Crystal & Method & Remark & Enthalpy change of the reaction at 298 K [eV] \\
\hline
the reaction MoO2Br2(g) + 3 SiH4(g) → Mo(s) + SiBr2(g) + 2 SiH3OH(g) + 2 H2(g) & ωB97M-V with measured sublimation enthalpies & this method missed its lab check & -2.62 \\